[DFT (r2SCAN)] Rb2TeN2 (space group C2/c), neutral Rb vacancy, 30-atom cell: largest displacement magnitude among host-lattice atoms = 0.284 Å
[PET-OMat-S (machine-learned potential)] intermetallic SrCa3MgIn3 (space group R3m, rhombohedral): heat of formation = -0.38 eV per atom
[hybrid DFT (HSE06)] MoGeO2 (space group R-3m), (11-20) surface, 8.4 Å film: work function Φ = 3.60 eV
[DFT (r2SCAN)] Hf3Si2 (hafnium silicide) (space group P4/mbm, tetragonal), bismuth dopant on a silicon site, on 1 of 12 sublattice sites: substitution energy = 2.49 eV
[DFT (r2SCAN)] Be2Cu4SnGeS8 (space group C2, monoclinic): strong-absorption edge at α = 10 × 10⁴ cm⁻¹ = 1.824 eV, R(589 nm) = 30.53 %, refractive index at 589 nm = 3.041, extinction coefficient k at 589 nm = 1.085, refractive index at 193 nm = 2.430, extinction coefficient k at 193 nm = 1.316
[DFT (r2SCAN)] SrCO3 (space group P21/m), (010) surface, 5.1 Å film: ionisation energy = 6.54 eV
[N12] CdSnHg2Se4 (cadmium tin mercury selenide) (space group Pmn21, orthorhombic), (110)-oriented surface, 11.4 Å thick: ionisation energy = 4.71 eV
[MEAM (force field)] intermetallic CoPt4 (space group R-3m, rhombohedral) (remark: without LO-TO splitting): top zone-centre optical mode = 206 cm^-1
[hybrid DFT (HSE06)] HfTiSi2O8 (space group C222, orthorhombic): calculated maximum bandgap in the neighbourhood of the Fermi energy = 4.138 eV, calculated energy of the lowest unoccupied state relative to the highest occupied state = 4.138 eV
[r²SCAN+SOC] WC-type tungsten mononitride: DOS within ~0.4 eV of E_F = 0.517 states/eV per atom
[SCAN] Co3Se4 (space group C2/m): total magnetic moment per atom = 0.20 μB per atom
[PET-MAD-S 1.6 (machine-learned potential)] intermetallic MgScRhPd (space group F-43m, cubic): heat of formation = -0.85 eV per atom